First-principles data

Q: What does r2SCAN give for Pt6MnSb [Fm-3m]?
A: The compression modulus is 219 GPa.

Task: estimate the r2SCAN result for MoTa [Cmmm].
Answer: compression modulus 235 GPa

Task: estimate the r²SCAN+rVV10 result for BiZr [Cmcm].
Answer: compression modulus 93 GPa

Q: What does r2SCAN give for L12 Al3V [Pm-3m]?
A: The compression modulus is 103 GPa.

Task: estimate the r²SCAN+rVV10 result for Au3Rh3Sc2 [Pmmm].
Answer: compression modulus 182 GPa

Q: What does r2SCAN give for Nb4Ti2Ba7O21 [R-3m]?
A: The compression modulus is 125 GPa.

Q: What does r2SCAN give for Zr3C2 [R-3m]?
A: The compression modulus is 144 GPa.

Q: What does r2SCAN give for IrCd3O6 [R-3]?
A: The compression modulus is 128 GPa.

Q: What does r²SCAN+rVV10 give for Ga2GeSe [P-4m2]?
A: The compression modulus is 62 GPa.

Q: What does r²SCAN+rVV10 give for Sc5Si6 [Cmmm]?
A: The compression modulus is 108 GPa.

Q: What does r2SCAN give for WZn3 [Pm-3m]?
A: The compression modulus is 166 GPa.

Q: What does r2SCAN give for Mg3As2O8 [R-3m]?
A: The compression modulus is 135 GPa.

Q: What does r2SCAN give for Th5AsS4 [Immm]?
A: The compression modulus is 118 GPa.

Q: What does r²SCAN+rVV10 give for Sn2Ti5C3 [R-3m]?
A: The compression modulus is 165 GPa.

Q: What does r2SCAN give for MnPrSi [P4/nmm]?
A: The compression modulus is 73 GPa.

Task: estimate the r²SCAN+rVV10 result for GaTi2N MAX phase.
Answer: compression modulus 176 GPa
Measurements on it find a bulk modulus of 189 GPa (anvil cell compression).